DFT results

r2SCAN predicts that orthorhombic scandium indium selenide ScInSe3 (space group Cmc21) (remark: signs depend on the cell's orientation) has a second-harmonic coefficient (d31) of -19.7 pm/V, a second-harmonic coefficient (d33) of 12.4 pm/V and a second-harmonic coefficient (d32) of -0.16 pm/V.